Calculated properties

[dielectric-dependent PBE0] a-B0.9Ti0.1O1.55/4H-SiC gate stack (remark: a learned potential made the glass): calculated energy gap of the insulator = 8.672 eV
[r²SCAN+rVV10 with HSE06 band edges] Fm-3m CaTe(100) on P21/c La2SiO5(010): barrier height for holes going from the film to the substrate = 3.01 eV, barrier height for electrons going from the substrate to the film = -1.21 eV
[r²SCAN+rVV10 with HSE06 band edges] cubic TaN (100)/YScO3 (100) interface (remark: this method failed a lab check: a barrier's change between two metals on one substrate): E_c − E_F at the interface = 2.14 eV, E_F − E_v at the interface = 4.16 eV
[r²SCAN+rVV10 with HSE06 band edges] SnS on Sb2Te3 (remark: this method failed a lab check: barrier for holes): barrier height for holes going from the bottom layer to the top layer = 0.003 eV
[r²SCAN+rVV10 with HSE06 band edges] ZnSnF6 (01-12)/c-BN (110): barrier height for holes going from the film to the substrate = -3.14 eV, barrier height for electrons going from the substrate to the film = -2.60 eV
[r²SCAN with HSE06 band edges] Ta3Sc on amorphous SiO2 (remark: a learned potential made the glass; doubtful): E_F − E_v at the interface = 5.61 eV
[r²SCAN] amorphous Ga0.8La0.2O1.5 on GaN (remark: a learned potential made the glass): insulator density = 5.166 g cm⁻³, high-frequency dielectric constant of the insulator = 3.494
[r²SCAN with HSE06 band edges] Zr2Rh/ZnSe (001) stack (remark: this method failed its lab check): E_c − E_F at the interface = 1.04 eV, E_F − E_v at the interface = 1.25 eV
[r²SCAN+rVV10 with HSE06 band edges] AgInTe2 (110)/cubic C (100): barrier height for holes going from the film to the substrate = 0.56 eV, barrier height for electrons going from the substrate to the film = -3.95 eV
[r²SCAN+rVV10] Ir(001) on Sr-ended SrHfO3(101) (orthorhombic perovskite structure): equilibrium interface separation d_eq = 2.29 Å
[r²SCAN+rVV10] rutile-type SnO2 (100)–Rh (001) interface: equilibrium interface separation d_eq = 1.57 Å
[r²SCAN] Al_Si at the TiN(111)/Si(111) interface, 1.95·10¹⁴ at./cm² (remark: a lone dopant may differ; an idealized interface; this method failed its lab check): electron SBH = 0.24 eV, p-type SBH = 0.54 eV
[r²SCAN+rVV10] P (010) covered by Ta (110) (remark: this method failed a lab check: work of separation): W_sep = 3.22 J/m^2
[r²SCAN+rVV10 with HSE06 band edges] WSTe on PdSe2: barrier height for electrons going from the bottom layer to the top layer = 0.629 eV
[r²SCAN+rVV10] CuAl2-type W2B (101)–AgMg (110) interface: W_sep = 3.02 J/m^2, interfacial work of adhesion (bounded above by 2γ of the metal) = 2.18 J/m^2, equilibrium contact angle = 0 deg, equilibrium interface separation d_eq = 2.02 Å
[r²SCAN+rVV10] Fm-3m ScSb(100) on Pbca ZnAs(001) (remark: this method failed a lab check: work of separation): W_sep = 0.65 J/m^2